Crystal  Symmetry  Functional  Remark  Lattice thermal conductivity along a at 300 K by the Boltzmann equation in r2SCAN [W/(m K)]  Lattice thermal conductivity along b at 300 K by the Boltzmann equation in r2SCAN [W/(m K)]  Lattice thermal conductivity along c at 300 K by the Boltzmann equation in r2SCAN [W/(m K)]  Mean lattice thermal conductivity with one isotope of each element at 300 K by the Boltzmann equation in r2SCAN [W/(m K)]  Lattice thermal conductivity in its best direction at 300 K by the Boltzmann equation in r2SCAN [W/(m K)]
rhombohedral Mo3Te3Br  R-3  r2SCAN+rVV10  without scattering by electrons; metallic, and in good metals electrons carry most of the heat; the lattice part leaves out scattering by electrons, so may be too high  5.27  5.27  4.81  5.16  5.27